Calculated properties

When trigonal hafnium(III) chloride (HfCl3) [#162] is calculated with rev-vdW-DF2, the electronic density of states at the Fermi level N(EF) is 0.745 states/eV per atom.